DFT results

Hf2N2Te (space group Immm) was studied in r2SCAN meta-GGA, where its cell volume per atom equals 19.1 Å^3/atom.
iron molybdenum nitride (Fe3Mo5N8) (space group C2/m) was studied in r2SCAN meta-GGA, where its cell volume per atom equals 9.8 Å^3/atom.
Within r2SCAN meta-GGA, sodium barium lanthanum fluoride (NaBa2LaF8) (space group I-4m2) is found to have a cell volume per atom of 17.6 Å^3/atom.
the Ba-Ag-Au compound BaAg2Au3 (space group Cmcm) was studied in r2SCAN meta-GGA, where its cell volume per atom equals 23.7 Å^3/atom.
the La-Rh-In compound La4RhIn3 (space group P4/mmm) was studied in r2SCAN meta-GGA, where its cell volume per atom equals 28.7 Å^3/atom.
the La-Y-Mg compound La2YMg3 (space group P4/mmm) was studied in r2SCAN meta-GGA, where its cell volume per atom equals 30.1 Å^3/atom.
Within r2SCAN+rVV10, La3N2Br3 (space group Cmcm) is found to have a cell volume per atom of 24.5 Å^3/atom.
KNa2PSe4 (space group P-42_1c) was studied in r2SCAN+rVV10, where its cell volume per atom equals 25.6 Å^3/atom.